At the PBEsol level, AgBrCl₅Cs₂In (I4mm) (remark: doubtful) shows an average high-frequency dielectric constant of 4.174.
According to PBEsol, Mo₅W₂(100) surface (C2/m) (4.7 Å film) has a mean nearest-neighbour (NN) spacing of 2.446 Å, an extent of the slab's atomic coordinates along the surface normal of 3.468 Å and a shortest interatomic distance d_min of 2.403 Å.
According to rev-vdW-DF2, a Nb dopant on a Pt site (Nb_Pt) (site 4 of 4) in ordered PtS₀.₇₅Se₁.₂₅ (P3m1) (1 in 12) has a density of electronic states g(E) within roughly 0.4 eV on either side of the Fermi level of 0.241 states/eV per atom.
According to r2SCAN+rVV10, a two-dimensional (2D) nanosheet of lead monosulfide has an ionisation energy of 4.6 eV.
At the PBEsol level, a neutral S-on-Ag antisite (S_Ag) in silver chromium disulfide (R3m) (under -2% of biaxial strain in the (0001) plane, 28-atom cell) shows an avg. 1NN radial relaxation around the defect (+ outward, − inward) of 0.097 Å and a displacement d_max of the most displaced host atom of 0.832 Å.
According to PBEsol, a S dopant on a Se site (S_Se) in osmium diselenide (Pa3̄) (1 in 16) (remark: doubtful) has a density of electronic states g(E) within roughly 0.4 eV on either side of the Fermi level of 0.083 states/eV per atom.
According to PBEsol, the (11-20) surface of NiAs-type NiTe (P63/mmc) (7.9 Å film) has a mean nearest-neighbour (NN) spacing of 2.507 Å, an extent of the slab's atomic coordinates along the surface normal of 6.044 Å and a shortest interatomic distance d_min of 2.471 Å.
At the PBE+D3(BJ) level, a two-dimensional (2D) nanosheet of ordered In₀.₅Ga₀.₅Se (Cm) (1 layer) (remark: doubtful) shows an ionisation energy of 5.9 eV.